Calculated properties

Task: estimate the r2SCAN ΔSCF result for Al on Si's site next to Te on Si's site in diamond cubic Si in Fd-3m (charge +1, atom: Te with 3 Si at 2.60 Å and 1 Al at 2.69 Å, part of the defect) (remark: such values missed their lab check, which had only other elements; one k-point can split like atoms by about 0.3 eV).
Answer: Te 3d core-level binding energy shift relative to substitutional Te on the Si site in charge state +2 -0.55 eV, initial-state contribution to the Te 3d core-level shift relative to substitutional Te on the Si site in charge state +2 -0.63 eV and final-state contribution to the Te 3d core-level shift relative to Te on the Si site in charge state +2 0.08 eV